DFT results

Within r2SCAN+U, triclinic CaVP2O7 (space group P-1) is found to have a net magnetic moment of 0.00 μB per atom.

Hf3FeRu2 (space group P4/mmm) was studied in r²SCAN, where its net magnetic moment equals 0.00 μB per atom.

Ni(HSeO3)2·4H2O (space group C2/c) was studied in r2SCAN+U+rVV10, where its net magnetic moment equals 0.00 μB per atom.

TlFeCl4 (space group P21/m) was studied in r2SCAN+U+rVV10, where its net magnetic moment equals 0.00 μB per atom.